{"compound": "Sm2Co15Ga2", "space_group": "R-3m, #166", "method": "r²SCAN", "field gradient Vzz (Ga) [×10²¹ V/m²]": 1.78, "field gradient's asymmetry (Ga)": 0.00, "quadrupole coupling size (Ga) [MHz]": 7.35, "highest NQR line (Ga) [MHz]": 3.68}
{"compound": "LaMg3Ga2", "space_group": "Immm", "method": "r²SCAN", "interband ε2 (0.5 eV)": 42, "interband ε2 (0.75 eV)": 35, "interband ε2 (1 eV)": 35, "interband ε2 (1.25 eV)": 37, "interband ε2 (1.5 eV)": 37, "interband ε2 (2 eV)": 31}
{"compound": "BaMgPtGa2", "space_group": "Imm2, #44", "method": "r²SCAN", "nearest neighbours (Pt–Ga) [Å]": 2.54, "nearest neighbours (Mg–Pt) [Å]": 2.65, "nearest neighbours (Ba–Ga) [Å]": 3.43}
{"compound": "Ag2BeGeSe4", "space_group": "I-4, #82", "method": "r2SCAN + SOC", "valence split off energy [eV]": 0.23, "valence spin splitting [meV]": 43, "valence spin splitting coefficient α [eV Å]": 0.48, "conduction spin splitting [meV]": 0.00}
{"compound": "Fe3O2F4", "space_group": "Pm, #6", "method": "r2SCAN+U shifted to the HSE06 gap", "refractive index at long wavelengths": 1.93, "electronic permittivity": 3.74, "refractive index at 589 nm": 2.12, "birefringence at long wavelengths": 0.197, "birefringence at 589 nm": 0.383, "onset of direct absorption at 1 per μm [eV]": 2.14}
{"compound": "Ba2HfS4", "space_group": "I4/mmm, #139", "method": "r2SCAN+rVV10", "electron mass (in the ab plane) [m_e]": 0.19}
{"compound": "Rb2U3Se8", "space_group": "C2/m", "method": "r2SCAN+rVV10", "net moment [μB per atom]": 0.15}
{"compound": "NiV(BO3)2", "space_group": "P-1, #2", "method": "r2SCAN+U shifted to the HSE06 gap", "onset of direct absorption at 1 per μm [eV]": 2.87, "calculated onset above band gap [eV]": 0.02, "onset of direct absorption at 10 per μm [eV]": 3.71, "direct absorption at 589 nm [per μm]": 0.00, "efficiency of an ideal solar cell 0.5 μm thick by direct absorption [%]": 4.8}
{"compound": "NaSr2NpO6", "space_group": "P21/c, #14", "method": "r²SCAN", "nearest neighbours (Np–O) [Å]": 2.00, "nearest neighbours (Na–O) [Å]": 2.36, "nearest neighbours (Sr–O) [Å]": 2.49}
{"compound": "Au3AsS3", "space_group": "R3c, #161", "method": "r²SCAN", "energy of formation [eV per atom]": -0.12}
{"compound": "FePt4CuGa2", "space_group": "P4/mmm, #123", "method": "r²SCAN", "unscreened plasma energy of free electrons [eV]": 6.39, "least unscreened plasma energy over polarisations [eV]": 4.87, "lowest plasmon [eV]": 18.96, "plasmonic quality −ε1/ε2 at 633 nm": 0.15, "sunlight absorbed by an opaque piece [%]": 39, "daylight through a 10 nm film [%]": 27}
{"compound": "CsRb2AlSb2", "space_group": "Ibam, #72", "method": "r2SCAN+rVV10", "electron mass (along a) [m_e]": 0.19, "electron mass (along c) [m_e]": 0.24, "electron mass (along b) [m_e]": 0.24}
{"compound": "MgIrCuAl", "space_group": "F-43m, #216", "method": "r²SCAN", "reflectance (450 nm) [%]": 42, "reflectance (550 nm) [%]": 55, "reflectance (633 nm) [%]": 69, "reflectance (650 nm) [%]": 70}
{"compound": "Zr2Pt2Zn15", "space_group": "R-3m, #166", "method": "r²SCAN", "width of hyperbolic range [eV]": 0.00, "mean interband ε2 from 800 to 2500 nm": 51}
{"compound": "NpOCl3", "space_group": "P42/mnm, #136", "method": "r2SCAN+rVV10", "nearest neighbours (Np–O) [Å]": 2.03, "nearest neighbours (Np–Cl) [Å]": 2.47}
{"compound": "AgScSe2", "space_group": "R3m, #160", "method": "r²SCAN", "mean Bader basin volume (Ag) [Å³]": 23.4, "mean Bader basin volume (Sc) [Å³]": 10.8, "mean Bader basin volume (Se) [Å³]": 30.5}